crystal & symmetry & system & theory & remark & substitution energy [eV] \\
\hline
pyrite-type palladium pernitride & - & ruthenium dopant on a palladium site ($\mathrm{Ru_{Pd}}$), 1 out of 16 & optB88-vdW & doubtful: it includes the strain energy of another functional's geometry & -0.08 \\
AlCo$_{2}$Si$_{2}$ & P-3m1 & iridium dopant on a cobalt site ($\mathrm{Ir_{Co}}$), 1 out of 18 & PBEsol & - & 0.27 \\
Pb$_{7}$S$_{2}$Se$_{3}$Te$_{2}$ & P-1 & iodine dopant on a selenium site ($\mathrm{I_{Se}}$) (site 1 of 2), 1 out of 6 & HSE06 & - & 0.68 \\
CdS$_{3}$Zn$_{2}$ & Imm2 & silver dopant on a cadmium site ($\mathrm{Ag_{Cd}}$), 1 out of 5 & PET-OMAD-S (machine-learned potential) & - & 1.59 \\
NiP2 & Pnnm & Cu substituting for Ni, 1 in 8 & PBEsol & - & 1.72 \\
zinc-blende aluminum phosphide & F-43m & tungsten dopant on an aluminum site ($\mathrm{W_{Al}}$), 1 out of 27 & PBEsol & doubtful & 3.72 \\
Ti2NbB4 & Immm & Zr substituting for Nb, 1 in 5 & SevenNet-0 (machine-learned potential) & - & -0.16 \\
magnesium orthogermanate (Mg$_{2}$GeO$_{4}$) & Fd-3m & gallium dopant on a germanium site ($\mathrm{Ga_{Ge}}$), 1 out of 8 & r2SCAN & - & 2.16 \\
BaGe7P12 & R-3 & Sn substituting for Ge (6-fold site), 1 in 14 & HSE06 & - & -0.29 \\
cadmium diarsenide (CdAs$_{2}$) & I4$_{1}$22 & rhenium dopant on a cadmium site ($\mathrm{Re_{Cd}}$), 1 out of 8 & MACE-MPA-0 (machine-learned potential) & - & 2.80 \\
CuO$_{4}$Ra$_{2}$Sc & P4/mmm & manganese dopant on a scandium site ($\mathrm{Mn_{Sc}}$), 1 out of 4 & r2SCAN & - & 4.30 \\
Ga$_{2}$O$_{7}$Ti$_{2}$ & P2$_{1}$/c & aluminum dopant on a gallium site ($\mathrm{Al_{Ga}}$), 1 out of 8 & SOGGA & doubtful: it includes the strain energy of another functional's geometry & -2.64 \\
Co$_{5}$FeGa$_{2}$ & I4/mmm & aluminum dopant on a gallium site ($\mathrm{Al_{Ga}}$), 1 out of 8 & r2SCAN+rVV10 & doubtful: it includes the strain energy of another functional's geometry & -0.57 \\
GaO$_{5}$SrW & C2/c & niobium dopant on a tungsten site ($\mathrm{Nb_{W}}$), 1 out of 4 & HSE06 & doubtful: it includes the strain energy of another functional's geometry & -3.13 \\
NbO$_{4}$Sr$_{2}$ & I4/mmm & zirconium dopant on a niobium site ($\mathrm{Zr_{Nb}}$), 1 out of 5 & WC & doubtful: it includes the strain energy of another functional's geometry & -2.12 \\
As$_{2}$Ba & Pc & antimony dopant on an arsenic site ($\mathrm{Sb_{As}}$) (site 4 of 6), 1 out of 24 & r2SCAN & - & 0.24 \\
CNNb$_{2}$ & P-6m2 & chlorine dopant on a carbon site ($\mathrm{Cl_{C}}$), 1 out of 8 & r2SCAN+SOC & - & 2.76 \\
C14 Co$_{2}$Ta & P6$_{3}$/mmc & manganese dopant on a cobalt site ($\mathrm{Mn_{Co}}$) (site 1 of 2), 1 out of 24 & r2SCAN & - & 0.00 \\
Mg3Cd3S4Te2 & P3m1 & Se substituting for Te (next to 1 Cd and 3 Mg), 1 in 8 & r2SCAN & - & -0.94 \\
cubic Laves phase Ir$_{2}$Sc & - & hafnium dopant on a scandium site ($\mathrm{Hf_{Sc}}$), 1 out of 8 & MS2 & doubtful: it includes the strain energy of another functional's geometry & 0.19 \\
Cd$_{2}$Te$_{7}$Zn$_{5}$ & P1 & copper dopant on a zinc site ($\mathrm{Cu_{Zn}}$) (site 2 of 5), 1 out of 10 & r2SCAN+D3(BJ)-ATM+SOC & doubtful: it includes the strain energy of another functional's geometry & 1.21 \\
N$_{5}$Nb$_{4}$V & P-6m2 & hydrogen dopant on a nitrogen site ($\mathrm{H_{N}}$) (site 2 of 3), 1 out of 20 & PBEsol & - & 4.49 \\
PdTa & P4/nmm & lutetium dopant on a palladium site ($\mathrm{Lu_{Pd}}$), 1 out of 16 & r2SCAN & - & 2.04 \\
ordered Ba$_{0.5}$Sr$_{0.5}$RuO$_{3}$ & I-42m & antimony dopant on a ruthenium site ($\mathrm{Sb_{Ru}}$), 1 out of 6 & r2SCAN & - & -0.99 \\